{"formula": "TaPt", "sg": "Pm-3m", "xc": "DFT (PBEsol)", "reflectance at 589 nm [%]": 81.98, "extinction coefficient at 589 nm": 3.484}
{"formula": "TiGe2", "sg": "Pnma", "case": "on the lattice of WGe2", "xc": "DFT (PBEsol)", "remark": "doubtful: a control may not isolate what it is meant to, or may not be quite as described", "reflectance at 589 nm [%]": 53.23, "refractive index at 589 nm": 3.729, "extinction coefficient at 589 nm": 3.087, "refractive index at 193 nm": 1.283, "extinction coefficient at 193 nm": 3.053}
{"formula": "Al8Pt3Pd", "sg": "Pm-3m, #221", "xc": "DFT (PBEsol)", "reflectance at 589 nm [%]": 83.34, "extinction coefficient at 589 nm": 3.269, "extinction coefficient at 193 nm": 1.304}
{"formula": "W5Ta4Hf", "sg": "P4/mmm, #123", "xc": "DFT (PBEsol)", "reflectance at 589 nm [%]": 51.74, "refractive index at 193 nm": 1.347}